First-principles data

gas-phase negative ion formation via e⁻ + GeBr$_{3}$I → GeBr$_{3}$ + I⁻; CCSD(T)//ωB97X-D3(BJ) (remark: not checked against measurements); thermochemical reaction threshold ΔE(0 K): -0.53 eV
amorphous SiO$_{2}$ with 4.1 OH/nm², cell's unreacted O-H bonds (5, held in place) around the step O-H* + SiMe3(OEt) → O-SiMe3* + EtOH, 1.5 nm² cell; PBEsol Born charges (remark: not checked against measurements; one small patch, and a learned potential made the glass; the product may have lower forms; rough, from few k-points); total infrared stretching intensity after the reaction step, polarised perpendicular to the surface: 97 km/mol
tetragonal (P42/nmc) HfO2 with Ti on 6.25% of the cation sites, clamped to the polar phase's (001) plane at -1% biaxial strain, in its own lowest orientation, one quasi-random Hf30Ti2O64 cell; DFT-PBEsol (remark: the same calculation in r2SCAN+rVV10 missed its lab check; the tetragonal cell is distorted, and is tetragonal only on average); ΔE vs. polar Pca21 film: 54.0 meV per formula unit
gas-phase dissociative ionization e⁻ + ZrCl(OEt) → ZrCl⁺ + OEt + 2 e⁻; r2SCAN-D4//ωB97X-D3(BJ) (remark: not checked against measurements; a ground state's spin is unsure; a structure keeps a stray imaginary mode); thermochemical reaction threshold ΔE(0 K): 11.64 eV
single V atom on free-standing monolayer 1H-MoS$_{2}$ with a single Mo vacancy, at its deepest site; r2SCAN+rVV10; magnitude of z relative to the sheet midplane: 0.00 Å; net Bader charge of V: 1.48 e; μ_V (Hirshfeld): 0.40 μB; total magnetic moment: 1 μB; nearest-neighbor V–S distance: 2.36 Å; nearest-neighbor V–Mo distance: 3.18 Å
cubic Ir (iridium) (No. 225), under a constant hydrostatic pressure of 4 GPa, in tension along [100], other stresses relaxed, stress and strain counted from the hydrostatic state; DFT-r2SCAN (remark: past the first instability in r2SCAN); smallest Christoffel matrix eigenvalue ρv² over all directions at 12.5% tensile strain: 97.8 GPa; smallest Christoffel matrix eigenvalue ρv² over all directions at 15% tensile strain: 66.8 GPa; smallest Christoffel matrix eigenvalue ρv² over all directions at 17.5% tensile strain: 31.6 GPa
orthorhombic ScSi (scandium monosilicide) (No. 63), complex of one Si atom on an Sc site and one Sc vacancy; DFT-PBEsol (remark: the same calculation in r2SCAN missed its lab check on diffusion in compounds; its lowest form is 2 × Sc vacancy plus Si interstitial); effective defect formation energy in the stoichiometric compound at 300 °C: 4.68 eV
Ti5Si3 (P63/mcm), Ag migration by the vacancy mechanism, on Ti's site, paired with a vacancy of Ti; DFT-r2SCAN; μ(Ag) at the transition state: 0.0 μB; V$_{rel}$ (saddle point): 4.0 Å³; shortest Ag-Si interatomic distance at the saddle point: 2.52 Å; shortest Ag-Ti interatomic distance at the saddle point: 2.80 Å
amorphous phase of In-Ga-Zn-O with 1:3:2 cation stoichiometry, O atom (bonded to 2 Ga and 1 Zn at 1.85 to 1.94 Å) (the higher in coupling of 2 such), defect-free, quenched sample 1; r2SCAN with semicore states (remark: such values missed their lab check; a learned potential made the glass); C_Q(¹⁷O): 5.89 MHz
Mo(110) with 8.0 F per nm² on its terrace, etch step *MoF4 + *F → MoF5(g) (the Mo is an adatom, and takes F from the terrace), 1.12 nm² cell; r2SCAN+rVV10 (remark: not checked against measurements; the open-shell product is less sure; the product is barely a minimum); reaction energy of the product desorption step: 3.93 eV
Si(111), with one H on each top Si atom, ordered monolayer of the alkene C4H8 (Si-H* + R-CH=CH2 → Si-CH2CH2R*, R = ethyl); optB88-vdW on rev-vdW-DF2 geometries (remark: not checked against measurements; a small difference, which magnifies errors); ΔE per added molecule (3.13 → 3.91 molecules/nm², ΔE < 0 favorable): -1.8 eV; ΔE per added molecule (3.91 → 5.21 molecules/nm², ΔE < 0 favorable): -0.6 eV
gaseous Y(NH2)3, name: triamidoyttrium; ωB97M-V//ωB97X-D3(BJ); Y 5s component of the MO hosting the attached electron after geometry relaxation of the anion: 42 %; Y 4d component of the MO hosting the attached electron after geometry relaxation of the anion: 15 %; portion of the geometry-optimised anion's extra-electron orbital falling outside the shells occupied in the free atoms: 39 %; RMS orbital radius of the additional electron in the relaxed negative ion: 3.2 Å
gas-phase ion-pair formation e⁻ + SnMe2(iPr) → SnMe2⁻ + iPr⁺ + e⁻; PBE0-D3(BJ)//ωB97X-D3(BJ) (remark: not checked against measurements); thermochemical reaction threshold ΔE(0 K): 7.91 eV
amorphous In-Ga-Zn oxide (In:Ga:Zn = 2:1:1), In atom (bonded to 6 O; to 5 O without the defect; 2.87 Å from the defect) at interstitial H (charge -1; as a hydroxyl; nearest metals In at 2.7 Å, In at 2.8 Å, In at 2.9 Å, Ga at 2.9 Å and Ga at 2.9 Å); LAK on r2SCAN geometries (remark: such values missed their lab check, which had only other elements; a learned potential made the glass; metals trap two of the electrons, and in HSE06 such forms are almost never as stable as charge +1; includes a lasting rearrangement of the glass; the sign means little, as η is near 1); ¹¹⁵In quadrupolar coupling constant C_Q: -246 MHz
amorphous HfO2 with 6.7 OH per nm², C atom (bonded to 3 F and C; C-F 1.33 to 1.38 Å, C-C 1.51 Å) of intact adsorbed hexafluoroacetylacetone (enol), coverage 0.84 per nm²; HSE06 ΔSCF on r2SCAN+rVV10 geometries (remark: its lab check passed, but had no case like this; one small patch, and a learned potential made the glass; at best metastable, as a reacted form is lower; a bond of the surface opens; less sure, as electrons probably drifted into a level that the hole pulls down); E$_{B}$(C 1s) (adsorbate-free surface E$_{vac}$ = 0, calibrated to one experimental line): 297.84 eV
gaseous trifluoroacetylacetone (enol) (Htfac), F atom (bonded to C; one of 3 alike), isolated molecule; PBEsol ΔSCF on r2SCAN+rVV10 geometries; F 1s binding energy (referenced to the vacuum level, calibrated to one measured line): 693.92 eV; F 1s binding energy shift relative to F bonded to H in gas-phase HF: -0.39 eV
Al$_{2}$O$_{3}$(0001) (α phase, clean surface), ordered monolayer of the thiol C12H23F3S (R-SH → RS* + H*, R = 12,12,12-trifluorododecyl, H* on a surface anion), 3.83 molecules per nm², 3 per cell; r2SCAN+rVV10 on rev-vdW-DF2 geometries (remark: this kind of calculation missed its lab check; such changes were mostly too negative; includes a rearrangement of the surface; a surface atom has sunk, which raises the work function, and another form may be as low); vacuum level shift ΔE$_{vac}$ on coating, excluding band bending: 3.53 eV
MFM capacitor of tetragonal (P4mm) BaTiO$_{3}$ (001) with its TiN(001) top and bottom electrodes shorted, 16 cation planes thick, ending in TiO2 below and BaO above, rock-salt TiN strained to fit the film, abrupt single-domain model, polarized away from the top interface, at the interface that the polarization points toward; r2SCAN+rVV10 (remark: not checked against measurements; the electrode is strained by up to 6.1%); area-normalised count of contacts from film oxygen to electrode titanium: 12.7 per nm²; shortest contact distance between film O and electrode Ti atoms: 2.00 Å; mean interfacial bond length between film O and electrode Ti: 2.02 Å; area-normalised count of contacts from film titanium to electrode nitrogen: 6.4 per nm²; shortest contact distance between film Ti and electrode N atoms: 2.08 Å; mean interfacial bond length between film Ti and electrode N: 2.08 Å
(11$\bar{2}$0) surface of α-AlF$_{3}$, reaction Al* + 3 F* + 2 H(Me2amd)(g) → Al vacancy + AlF(Me2amd)2(g) + 2 HF(g) (Me2amd = N,N'-dimethylacetamidinate) at a top Al atom (originally bonded to 5 F), 1.39 nm² cell; rev-vdW-DF2//r2SCAN+rVV10 (remark: r2SCAN+rVV10 missed its lab check on which materials etch); overall reaction energy per removed atom: 3.77 eV
amorphous phase of In-Ga-Zn-O with 1:2:1 cation stoichiometry, Ga atom (bonded to 4 O; 3.56 Å from the defect) at interstitial H (charge -1; as a hydroxyl; nearest metals Zn at 2.3 Å, Zn at 2.4 Å, Ga at 2.5 Å, In at 2.7 Å and In at 3.0 Å); DFT-r2SCAN (remark: not checked against measurements; a learned potential made the glass; metals trap two of the electrons, and in HSE06 such forms are almost never as stable as charge +1; without the cell's charged background, about 0.2 eV higher per unit of positive charge; with the core hole its sign may differ); initial-state chemical shift of the Ga 1s binding energy from its mean in the defect-free film: -0.11 eV; Ga 1s binding energy shift without final-state effects, relative to the same atom in the absence of the defect: -0.01 eV
gas-phase ion-pair formation e⁻ + MoO(OMe) → MoO⁻ + OCH3⁺ (rearranged) + e⁻; B2GP-PLYP-D3(BJ)//ωB97X-D3(BJ) (remark: not checked against measurements; a ground state's spin is unsure); thermochemical reaction threshold ΔE(0 K): 10.76 eV
second transition state in the aqueous cleavage of the Si-C bond of Si(OH)3-CH2NH2 (a cluster model of a low-k film, as made or after a plasma) by F⁻, 3 further explicit waters, etchant at 1 mol/L, associative path; at this point: Si-C breaks and H transfer; B3LYP-D4/C-PCM; silicon–carbon separation along the bond to the leaving group: 2.815 Å; magnitude of the unstable-mode frequency: 223 cm⁻¹
polar o-phase of Hf$_{0.5}$Zr$_{0.5}$O$_{2}$ (space group Pca2_1) doped with W at 6.25% of cation sites and charge-balanced by vacancies on 3.12% of cation sites, stress-free, one quasi-random Zr15Hf14W2O64 cell, single domain, axis 1 the long one and 3 along the polarization as counted from fluorite; DFT-PBEsol (remark: not checked against measurements); stiffness tensor element c$_{44}$: 79 GPa; stiffness tensor element c$_{55}$: 80 GPa; stiffness tensor element c$_{66}$: 116 GPa
amorphous In-Ga-Zn oxide (In:Ga:Zn = 3:1:2), O atom (bonded to 2 In and 1 Ga at 1.85 to 2.22 Å), defect-free, quenched sample 7; DFT-r2SCAN (remark: such values missed their lab check; a learned potential made the glass); C_Q(¹⁷O): 4.81 MHz; EFG asymmetry parameter η: 0.12